Simulation summary

According to vdW-DF-cx, SnCu2Sb (space group P-6m2, no. 187) has an atomic volume of 19.3 A^3/atom.